First-principles data

crystal, space group, functional, remark, formation energy [eV per atom]
Rb2H2S, "C2/c, monoclinic", WC, -, -0.63
LaYCdZn, "P4mm, tetragonal", N12, -, -0.30
TiNbSb, "I4/mmm, tetragonal", vdW-DF3-opt2, -, -0.39
ordered Hg0.25Zn0.75Se0.25Te0.75, "Pmm2, orthorhombic", PBEsol, -, -0.37
La2GeCN4F2, "C2/m, monoclinic", vdW-DF-C09, -, -1.58
CaZr2Ni2, "I4/mmm, tetragonal", r²SCAN, -, -0.16
CoPt5, "P-62m, hexagonal", PBEsol, -, 0.03
La2CdSi, "Pmmm, orthorhombic", r²SCAN+SOC, -, -0.51
SrAgIrGe2, "I-4m2, tetragonal", HSE06, -, -0.37
RbNiPF6, "P3, trigonal", HSE06, -, -2.41
MgZn3S2Te2, R3m, optB86b-vdW, doubtful: it includes the strain energy of another functional's geometry, -0.67
La3YLu2Sb3Bi3, "Cm, monoclinic", r²SCAN, -, -1.27
ordered Mg0.25Cd0.75As2, "C222, orthorhombic", PET-OMAD-S (machine-learned potential), -, -0.11
Nb2V3Al, "R-3m, rhombohedral", PBEsol, -, -0.13
ordered Ba2SiSe0.5S3.5, "P1, triclinic", rev-vdW-DF2, doubtful: it includes the strain energy of another functional's geometry, -1.75
In4AlAs2Sb3, Imm2, PET-OMAD-S (machine-learned potential), -, -0.13